DFT results

rhombohedral Be₂FrBO₃F₂ [R32, no. 155] was studied in PBEsol, where its directional harmonic mean hole mass ⟨1/m_h*⟩⁻¹ equals 2.385 m₀, its Hill-averaged shear modulus G_H equals 35.05 GPa, its modulus of elasticity (Hill average) equals 87.40 GPa, its C11 equals 191.1 GPa and its C12 equals 56.39 GPa.
Within LDA, rhombohedral ZnPb₂MgTe₄ [R3m, no. 160] is found to have a directional harmonic mean hole mass ⟨1/m_h*⟩⁻¹ of 0.499 m₀.
Within LAK, monoclinic TiGeP₂O [Cc, no. 9] is found to have a directional harmonic mean hole mass ⟨1/m_h*⟩⁻¹ of 0.831 m₀.
Ba2CaPbS4 [P2/m] was studied in PBEsol (remark: doubtful), where its directional harmonic mean hole mass ⟨1/m_h*⟩⁻¹ equals 0.589 m₀.
Al3As2Sb [P63mc] was studied in r²SCAN, where its directional harmonic mean hole mass ⟨1/m_h*⟩⁻¹ equals 0.277 m₀.
Within LDA, monoclinic SnPb₅Te₆ [C2/m, no. 12] is found to have a directional harmonic mean hole mass ⟨1/m_h*⟩⁻¹ of 0.108 m₀.
AsSBr [P63mc] was studied in rMS-RPBEl, where its directional harmonic mean hole mass ⟨1/m_h*⟩⁻¹ equals 1.052 m₀.
Within PBEsol, monoclinic Zn₅MgS₅Se [Cm, no. 8] is found to have a directional harmonic mean hole mass ⟨1/m_h*⟩⁻¹ of 0.385 m₀, a Hill-averaged shear modulus G_H of 29.47 GPa, a modulus of elasticity (Hill average) of 77.81 GPa, a Poisson's ratio from the Hill-averaged bulk and shear moduli of 0.320, a polycrystalline longitudinal elastic wave velocity v_l of 5.253 km/s and a polycrystalline shear wave velocity of 2.702 km/s.
CsZnAs [C2/m] was studied in r²SCAN (remark: doubtful), where its directional harmonic mean hole mass ⟨1/m_h*⟩⁻¹ equals 0.327 m₀.
Within LDA, tetragonal PbGe₄SeTe₄ [I4/mmm, no. 139] (remark: doubtful) is found to have a directional harmonic mean hole mass ⟨1/m_h*⟩⁻¹ of 0.139 m₀.
rhombohedral Bi₂SrS₄ [R3̄m, no. 166] was studied in r2SCAN+rVV10, where its directional harmonic mean hole mass ⟨1/m_h*⟩⁻¹ equals 0.934 m₀.
Within r2SCAN+D3(BJ)-ATM, monoclinic Bi₃SbO₂S₄ [Cm, no. 8] is found to have a directional harmonic mean hole mass ⟨1/m_h*⟩⁻¹ of 0.629 m₀.